Compound  Space group  Case  Functional  Remark  Result
CaCoBN  P4/nmm  -  r2SCAN with spin–orbit coupling  -  B orbital magnetic moment (spin quantization axis along c) -0.002 Bohr magnetons; orbital moment of B for a-axis magnetisation -0.001 Bohr magnetons
MoNiP8  P-31c  holes  r2SCAN with spin–orbit coupling  The undoped crystal's own electrons and holes change the coefficient by 10 μV/K or more up to 10²¹ per cm³ at 300 K, up to 10²¹ at 600 K and up to 10²¹ at 900 K, and the second set's often at heavier doping and lower temperature too. Those values hang on the overlap, and on giving electrons and holes the same relaxation time. r2SCAN can close a real gap  Seebeck coefficient (1e+18 cm⁻³ doping, 900 K) 13 μV/K; Seebeck coefficient (1e+19 cm⁻³ doping, 900 K) 13 μV/K; Seebeck coefficient (1e+20 cm⁻³ doping, 900 K) 18 μV/K
ZnSb2O6 (zinc antimonate)  P42/mnm, no. 136  -  r2SCAN with spin–orbit coupling  -  intrinsic Seebeck coefficient along the a axis at 900 K -559 μV/K; undoped thermopower at 900 K with ∇T along c -885 μV/K
Ca6ON2F3  C2/m, no. 12  -  r2SCAN  -  separation of the two highest valence bands in the VBM spin channel 1.72 eV